Calculated properties

RbMgAuS₂ (#67) | DFT (r2SCAN) | total magnetic moment per atom: 0.00 μB/atom